Calculated properties

compound  system  functional  remark  energy difference ΔE vs. the polar structure [meV per 10-atom cell]
CuGaP2S6 monolayer isostructural with monolayer CuInP2S6  in a form with the mobile ion in the middle plane, moved towards the phosphorus, on the polar form's lattice  r2SCAN  not checked against measurements  272.52